orthorhombic La2WO6 (space group P212121), temp. 300 K | r²SCAN | κ_L along a in a single 100 nm grain 1.7 W/m-K | b-axis lattice thermal conductivity of a single 100 nm grain 1.7 W/m-K | c-axis κ_ph within one 100 nm crystallite 1.7 W/m-K